Relaxed structures from a DFT study of the aqueous cleavage of the Ge-H bond of Ge(GeH3)3-H (a cluster model of germanium) by OH⁻ with N(CH3)4⁺; 3 further explicit waters, its parts already together

They can include metastable forms and fragments. Learned potentials proposed many of the starting structures.

The reactants' complex (4 C, 4 Ge, 29 H, 1 N and 4 O atoms, singlet), relaxed in B3LYP-D4 in a continuum of water:
42
pbc="F F F"
Ge -3.333 1.15 -0.475
Ge -1.078 1.852 0.116
Ge -0.855 1.976 2.54
Ge -0.545 4.031 -0.85
H -0.089 0.799 -0.422
O -1.3 -1.555 -2.234
C -0.345 -1.988 1.519
N 1.146 -2.077 1.386
C 1.653 -3.217 2.216
C 1.769 -0.797 1.858
C 1.506 -2.305 -0.051
O 0.642 -0.084 -3.204
O 2.496 0.948 -1.674
O -0.995 1.86 -3.804
H -3.613 -0.291 0.004
H -3.553 1.2 -2.003
H -4.372 2.084 0.182
H -1.759 3.104 3.084
H 0.598 2.297 2.951
H -1.268 0.661 3.232
H 0.82 4.005 -1.567
H -1.618 4.477 -1.865
H -0.479 5.102 0.262
H -0.534 -1 -2.602
H -0.782 -2.93 1.166
H -0.59 -1.822 2.575
H -0.7 -1.149 0.912
H 1.383 -3.032 3.263
H 1.187 -4.142 1.859
H 2.743 -3.27 2.106
H 2.858 -0.887 1.765
H 1.484 -0.636 2.903
H 1.398 0.021 1.231
H 1.042 -3.241 -0.382
H 1.129 -1.464 -0.642
H 2.598 -2.368 -0.13
H -0.356 1.099 -3.586
H 1.014 -0.495 -3.998
H 1.785 0.537 -2.275
H 2.03 1.125 -0.844
H -1.363 -1.296 -1.304
H -1.753 1.721 -3.218

The products' complex (4 C, 4 Ge, 29 H, 1 N and 4 O atoms, singlet), relaxed in B3LYP-D4 in a continuum of water:
42
pbc="F F F"
Ge 1.266 2.709 -1.293
Ge -0.393 0.995 -1.871
Ge -2.456 1.44 -0.603
Ge -0.926 1.165 -4.262
H 2.793 0.237 -3.678
O 0.616 -2.147 -3.613
C -1.479 -0.68 2.728
N 0.004 -0.547 2.909
C 0.501 0.615 2.104
C 0.677 -1.802 2.441
C 0.314 -0.323 4.358
O 2.665 -0.748 -0.543
O 0.242 -0.63 -1.506
O -1.539 -2.361 -0.673
H 2.576 2.536 -2.094
H 0.714 4.119 -1.611
H 1.633 2.687 0.207
H -3.332 2.475 -1.349
H -2.183 2.011 0.806
H -3.311 0.163 -0.424
H 0.33 1.025 -5.152
H -1.928 0.071 -4.7
H -1.57 2.535 -4.584
H 0.463 -1.548 -2.813
H -1.685 -0.838 1.664
H -1.956 0.244 3.075
H -1.826 -1.536 3.318
H 1.585 0.699 2.245
H -0.004 1.523 2.451
H 0.27 0.429 1.051
H 1.759 -1.684 2.568
H 0.309 -2.641 3.044
H 0.431 -1.954 1.384
H 1.401 -0.233 4.471
H -0.182 0.599 4.682
H -0.06 -1.18 4.931
H 1.715 -0.685 -0.892
H 2.585 -0.635 0.414
H 3.397 -0.061 -4.031
H -0.251 -2.537 -3.793
H -2.298 -1.835 -0.385
H -0.863 -1.673 -0.981

The reactants' complex (4 C, 4 Ge, 29 H, 1 N and 4 O atoms, singlet), relaxed in B3LYP-D4 in a continuum of water:
42
pbc="F F F"
Ge -3.279 1.067 -0.408
Ge -1.049 1.886 0.122
Ge -0.769 2.034 2.539
Ge -0.647 4.083 -0.866
H -0.024 0.879 -0.437
O -1.276 -1.604 -2.281
C -0.382 -1.95 1.479
N 1.109 -2.075 1.377
C 1.57 -3.23 2.214
C 1.752 -0.812 1.866
C 1.495 -2.307 -0.053
O 0.684 -0.126 -3.196
O 2.536 0.972 -1.712
O -0.96 1.826 -3.766
H -3.469 -0.385 0.083
H -3.539 1.096 -1.931
H -4.35 1.947 0.272
H -1.669 3.159 3.096
H 0.692 2.368 2.913
H -1.155 0.721 3.251
H 0.742 4.145 -1.536
H -1.713 4.434 -1.925
H -0.697 5.173 0.228
H -0.502 -1.045 -2.626
H -0.835 -2.877 1.107
H -0.647 -1.786 2.529
H -0.702 -1.098 0.871
H 1.283 -3.042 3.255
H 1.088 -4.142 1.843
H 2.66 -3.31 2.126
H 2.84 -0.927 1.795
H 1.449 -0.647 2.906
H 1.413 0.016 1.234
H 1.014 -3.229 -0.398
H 1.154 -1.454 -0.648
H 2.586 -2.398 -0.107
H -0.319 1.064 -3.559
H 1.054 -0.522 -3.998
H 1.826 0.536 -2.294
H 2.067 1.198 -0.895
H -1.354 -1.365 -1.346
H -1.677 1.726 -3.123

An intermediate (4 C, 4 Ge, 29 H, 1 N and 4 O atoms, singlet), relaxed in B3LYP-D4 in a continuum of water:
42
pbc="F F F"
Ge 1.355 2.004 3.333
Ge -0.127 0.834 1.772
Ge -1.12 -1.14 2.823
Ge -1.824 2.352 0.881
H 1.453 -2.015 0.512
O 4.761 0.119 1.476
C -2.104 -1.21 -1.336
N -1.467 -0.78 -2.624
C -2.429 -0.992 -3.752
C -1.104 0.673 -2.541
C -0.229 -1.592 -2.862
O 2.87 -1.668 2.502
O 0.887 0.317 0.334
O 3.08 1.814 -0.023
H 0.531 2.596 4.498
H 2.407 1.044 3.928
H 2.1 3.163 2.636
H -1.803 -2.059 1.79
H -2.196 -0.663 3.825
H -0.077 -1.963 3.605
H -1.204 3.294 -0.173
H -2.393 3.215 2.028
H -2.994 1.592 0.225
H 4.108 -0.516 1.851
H -1.39 -1.045 -0.523
H -2.359 -2.273 -1.412
H -3.006 -0.608 -1.176
H -3.325 -0.389 -3.564
H -1.946 -0.678 -4.685
H -2.687 -2.057 -3.795
H -0.641 0.969 -3.49
H -2.019 1.249 -2.365
H -0.403 0.807 -1.71
H 0.453 -1.447 -2.016
H -0.516 -2.647 -2.94
H 0.235 -1.252 -3.795
H 2.32 -1.14 3.101
H 2.272 -1.827 1.695
H 1.135 -0.682 0.4
H 4.214 0.738 0.944
H 2.251 1.269 0.091
H 2.932 2.595 0.533
